Computed values

TaN [P-6m2], dissolved Cd, rich limits set by the pure elements or spontaneous vacancies, ignoring other compounds / RPBE on r²SCAN geometries (remark: the same calculation in r2SCAN missed its lab check; a structure wasn't relaxed in its final electronic state; may not be converged with the cell's size; this route is in doubt) / equilibrium activation energy of diffusion by N vacancies, from its most stable site (Ta-rich) 10.51 eV / equilibrium activation energy of diffusion by N vacancies, from its most stable site (N-rich) 16.18 eV
a free-standing (0001) film of 4 cation layers cut from hexagonal (P-3m1) La2O3, indexed on a 3.9 × 3.9 × 6.1 Å cell, 2×2 cell, with 5 HF taken up on each face per 53 Å² cell / LDA on r²SCAN+rVV10 geometries (remark: not checked against measurements; the film left that phase as it relaxed, and what it became depends on the search; the phase may yet survive in DFT) / excess energy per surface area (mean of both faces, relative to the crystal and free HF at 0 K) -2.276 J/m² / energy relative to the bulk hexagonal (P-3m1) phase and free HF at 0 K -948.8 meV per cation / energy change from the bare film (per HF taken up, negative if favorable) -2.163 eV